Simulation summary

Calculations on orthorhombic Au2PdZn4 (Cmmm) with r2SCAN yield an average imaginary part of the interband relative permittivity (800–2500 nm) of 43.

Calculations on BaGdSi4N7 (P63mc) with r2SCAN yield an average QTAIM charge of Ba of 1.48 e, an average QTAIM charge of Gd of 2.07 e, an average QTAIM charge of Si of 3.13 e and an average QTAIM charge of N of -2.29 e.

With r²SCAN+U, we obtain for CoPdTeO6 (P-31c) a Curie–Weiss temperature of -16 K.

With r2SCAN, we obtain for trigonal Ga3Sc2Zn (P3m1) an unscreened plasma energy of the conduction electrons of 3.28 eV, a lowest bare plasma energy over all polarisations of 1.85 eV, a position of the lowest plasmon resonance of 14.44 eV, an α_s (opaque sample) of 45 %, a visible light transmittance of a 10 nm film of 22 % and a hyperbolic bandwidth of 0.00 eV.

With HSE06, we obtain for orthorhombic HINa2O4 (Pmn2_1) a calculated minimum direct energy gap of 5.02 eV, a calculated energy gap including spin-orbit interaction of 4.84 eV and a calculated spin-orbit-corrected direct band-gap energy of 4.93 eV.

Calculations on Na3Cr2H9 (P-3m1) with r2SCAN yield an electric field gradient V_zz at Cr of -0.34 ×10²¹ V/m², a η of the EFG at Cr of 0.00, a magnitude of the Cr quadrupole coupling constant of 1.24 MHz and a highest Cr NQR frequency of 0.621 MHz.

With r2SCAN, we obtain for gamma-Au5Zn8 (I-43m) an interband part of Im ε(ω) at a photon energy of 0.5 eV of 24, an interband part of Im ε(ω) at a photon energy of 0.75 eV of 23, an interband part of Im ε(ω) at a photon energy of 1 eV of 40, an interband part of Im ε(ω) at a photon energy of 1.25 eV of 54, an interband part of Im ε(ω) at a photon energy of 1.5 eV of 56 and an interband part of Im ε(ω) at a photon energy of 2 eV of 33.

Calculations on trigonal ErIO6Sr (P-31c) with r2SCAN yield a formation energy from the elements of -2.11 eV atom⁻¹.